Crystal, Symmetry, Functional, Remark, Formation energy from the elements [eV/atom]
Ti3Nb3Ir2, Pmm2, r2SCAN+D3(BJ)-ATM+SOC, -, -0.59
Cr4FeCoAl6, Amm2, PET-OMat-S (machine-learned potential), not the ground state, -0.16